Ti7SiN8 [Fm-3m], interstitial P / r2SCAN / change of the cell's net moment with one P atom added: 0.00 μB
Ni5B2 [C2/c], interstitial P / r2SCAN / change of the cell's net moment with one P atom added: 0.00 μB
CsS4SiSm [#19], P interstitial / r2SCAN+rVV10 (remark: 4f moments left out) / change of the cell's net moment with one P atom added: 1 μB